{"formula": "YScO3", "sg": "Ibca", "case": "(111) surface", "xc": "r²SCAN", "γ_surf [J/m^2]": 1.04}
{"formula": "NaLi3Be2F8", "sg": "Ima2", "case": "(011) surface", "xc": "r²SCAN", "γ_surf [J/m^2]": 0.38}
{"formula": "ZrDyB₄", "sg": "P6/mmm", "case": "(101̄3)-oriented surface", "xc": "r²SCAN", "γ_surf [J/m^2]": 2.65}
{"formula": "NbTiYO₆", "sg": "P2₁/c", "case": "(131̄)-oriented surface", "xc": "r²SCAN", "γ_surf [J/m^2]": 1.11}
{"formula": "InCd₂CsTe₄", "sg": "P3₁21", "case": "(101̄2)-oriented surface", "xc": "r²SCAN", "γ_surf [J/m^2]": 0.23}
{"formula": "WBa₂O₅", "sg": "Pca2₁", "case": "(101)-oriented surface", "xc": "r²SCAN", "γ_surf [J/m^2]": 0.48}
{"formula": "V₇SbO₂₀", "sg": "P1", "case": "(010)-oriented surface", "xc": "r2SCAN+rVV10", "γ_surf [J/m^2]": 0.64}
{"formula": "Fe₄Co₂TeSe₅", "sg": "Pmm2", "case": "(001)-oriented surface", "xc": "r²SCAN", "γ_surf [J/m^2]": 0.05}
{"formula": "Ta₇DyO₁₉", "sg": "P6̄c2", "case": "(0001)-oriented surface", "xc": "r²SCAN", "γ_surf [J/m^2]": 1.50}
{"formula": "cobalt(II) telluride (CoTe)", "sg": "P4/nmm", "case": "(001)-oriented surface", "xc": "r²SCAN", "γ_surf [J/m^2]": 0.10}
{"formula": "Ga₈AuCu₂", "sg": "P4/mmm", "case": "(101)-oriented surface", "xc": "r²SCAN", "γ_surf [J/m^2]": 0.80}
{"formula": "CdCs₂GeTe₄", "sg": "C2", "case": "(110)-oriented surface", "xc": "r2SCAN+rVV10", "γ_surf [J/m^2]": 0.18}
{"formula": "PtNi₄", "sg": "I4/m", "case": "(101)-oriented surface", "xc": "r²SCAN", "γ_surf [J/m^2]": 2.30}
{"formula": "K₈CsBr", "sg": "P3m1", "case": "(011̄1)-oriented surface", "xc": "r2SCAN+rVV10", "γ_surf [J/m^2]": 0.15}
{"formula": "PbCa₂NaSe₃Br", "sg": "Pmmm", "case": "(010)-oriented surface", "xc": "r²SCAN", "γ_surf [J/m^2]": 0.27}
{"formula": "hafnium tungstate (HfW₂O₈)", "sg": "C2/c", "case": "(110)-oriented surface", "xc": "r²SCAN", "γ_surf [J/m^2]": 0.48}